DFT results

| Formula | Case | Method | Remark | Cr magnetic moment (Hirshfeld) [μB] | Total spin magnetic moment [μB] |
|---|---|---|---|---|---|
| single Cr atom on suspended pristine graphene, 4% biaxial tension applied | most stable binding configuration | r2SCAN+rVV10 | the spin state depends on the k-mesh | 5.04 | 5.36 |